DFT results

Zr substituting for Ni at the Σ3 (111)[1-10] symmetric tilt grain boundary in CsCl-type NiAl (most stable site, one solute atom per 0.57 nm²) was studied in r2SCAN, where its solute-to-nearest-Ni distance for the Zr solute equals 2.59 Å, its solute-to-nearest-Al distance for the Zr solute equals 2.69 Å, its Bader charge of the zirconium solute equals 1.15 e and its atomic volume of the Zr solute (Voronoi) equals 14.3 Å³.
Cl bound to the Al vacancy in Ru2Al3 in I4/mmm (most stable Al vacancy site, Cl with 4 Ru and 5 Al neighbors) was studied in RPBE on rescaled r²SCAN geometries (remark: not checked against measurements), where its E_b of interstitial Cl to the vacancy (no ZPE, E_b > 0 for attraction) equals 4.28 eV and its energy released when the vacancy captures an interstitial Cl atom (positive if exothermic, with r²SCAN zero-point correction) equals 4.29 eV.
Within CCSD(T)//ωB97X-D3(BJ), the gas-phase dissociative ionization e⁻ + YBr2 → YBr⁺ + Br + 2 e⁻ (remark: not checked against measurements) is found to have a thermochemical threshold at 0 K of 10.80 eV.
wurtzite Al0.67Sc0.33N with Y on 12.5% of the cation sites (stress-free, one quasi-random Al26Sc16Y6N48 cell) was studied in r²SCAN+rVV10 (remark: this method missed its lab check), where its piezoelectric coupling coefficient k_t^2 equals 24.6 %.
a free-standing (011) film of 8 cation layers cut from monoclinic (P21/c) ZrO2 (with 1 × (O added as a peroxide) on each face per 38 Å² cell) was studied in r²SCAN+rVV10 (remark: the same calculation in HSE06 missed its lab check; the k-mesh can miss a band edge), where its IE from the bulk valence band edge (two-face mean) equals 7.25 eV.
Within scalar-relativistic ωB97M-V, a free pair of neutral hydrogen and molybdenum atoms (lowest-energy state found, with respect to the isolated atoms) (remark: not checked against measurements) is found to have an energy relative to the separated atoms at R = 0.25 Å of 557.2 eV, an energy relative to the separated atoms at R = 0.3 Å of 386.4 eV, an energy relative to the separated atoms at R = 0.35 Å of 278.1 eV, an energy relative to the separated atoms at R = 0.4 Å of 203.5 eV, an energy relative to the separated atoms at R = 0.45 Å of 150.2 eV and an energy relative to the separated atoms at R = 0.5 Å of 111.6 eV.
Carbon incorporated on the indium sublattice in ordered In0.125Al0.875N in Cm (chemically ordered alloy) was studied in r²SCAN with HSE06 band edges (remark: a charge may not be stable; this method missed its lab check on levels), where its zero-phonon energy for hole capture at a centre of charge 0 equals 3.80 eV, its Franck–Condon shift for hole capture at charge 0 equals 1.24 eV, its avg. phonon energy (h⁺ capture at q = 0) equals 68 meV, its Huang–Rhys factor S (lower bound, hole capture, q = 0) equals 18.1, its classical NMP hole-capture barrier (initial charge state 0) equals 1.33 eV and its emission FWHM at 300 K for hole capture in charge state 0 equals 0.73 eV.
the reaction 15 AlH3(N(CH3)3)(g) + 2 IrF6(g) → Ir2Al9(s) + 6 AlHF2(g) + 15 N(CH3)3(g) + 39/2 H2(g) was studied in r²SCAN+rVV10//rev-vdW-DF2 (remark: this method missed its lab check, putting depositions too far uphill), where its reaction energy from total electronic energies equals -30.20 eV, its reaction Gibbs energy at 200 °C with all gaseous species at partial pressures of 1 bar equals -45.57 eV, its reaction Gibbs energy at 300 °C with all gaseous species at partial pressures of 1 bar equals -48.53 eV and its reaction Gibbs energy at 400 °C with all gaseous species at partial pressures of 1 bar equals -51.51 eV.
Within PBEsol, the band of the bend of SiH bonded to four Si (2 modes per cell) at the reacting site after the step SiH4(g) → SiH3* + H* (at an adatom and the nearest rest atom (bare Si and bare Si)) on clean Si(111)-2×2 with adatoms (slab model with a cell area of 1.5 nm²) (remark: the product may have lower forms) is found to have an intensity-weighted ⟨ν̃_harm⟩ of 542 cm⁻¹.
Within HSE06-D3//r²SCAN+rVV10, Si(OEt)4 adsorbed on α-cristobalite SiO2(101) with 4.9 single silanols per nm² (molecularly adsorbed at 0.61 per nm²) (remark: the same calculation in r2SCAN+rVV10 missed its lab check) is found to have an adsorbate binding energy E_b (more negative = stronger binding) of -1.39 eV.
the reaction cyclo[CH(O)CHCH2CHCHCH]* + O* → cyclo[CCH(O)CHCHCHCH2]* + OH* on Rh(211) was studied in rev-vdW-DF2 (remark: this method missed its lab check), where its E_TS − E_IS, with the reactants adsorbed separately as the initial state equals 1.07 eV.
Within HSE06-D3//r²SCAN+rVV10, MgCp2 adsorbed on 4H-SiC(0001), with one OH on each top Si atom (molecularly adsorbed at 1.02 per nm²) (remark: not checked against measurements; an idealized termination) is found to have an adsorbate binding energy E_b (more negative = stronger binding) of -0.53 eV.